Compound; Symmetry; Functional; E_form [eV atom⁻¹]
ordered MoSe0.5S1.5; P3m1; HSE06+D3; -0.91
GeTe2; P2_1/c; r2SCAN+rVV10; -0.02